1. substrate-free TiO2 film (tetragonal rutile, P42/mnm) with (110) orientation and 6 layers of cations, 2×1 surface cell, unpassivated surfaces, 2 Gd_Ti and 1 V_O per 38 Å² supercell, dopants in the first (outermost) cation layer: one-shot HSE06 on r2SCAN+rVV10 orbitals and geometries (remark: not checked against measurements; includes a lasting rearrangement of the host) solution energy (taking up bixbyite Gd2O3 and giving off rutile TiO2) 0.284 eV per Gd
2. β-Si3N4(0001) surface bearing 6.0 OH and 6.0 NH per nm², with 5.3 HF per nm² adsorbed, 1.50 nm² surface cell: rev-vdW-DF2//r2SCAN+rVV10 (remark: a rebuilt layer, which a real surface needn't reach; the starting surface has a lower form) surface-modification-induced change in vacuum level relative to the electrostatic potential at the slab center -1.09 eV